Formula, Case, Theory, Remark, Mean Al-Ru bond length between added atoms and the substrate [Å]
fcc aluminum (111) substrate with a thin melt-quenched ruthenium overlayer, "layer with 29 atoms nm⁻², mean of 2 structures, cell cross-section 111 Å²", r2SCAN, a learned potential made the layer, 2.63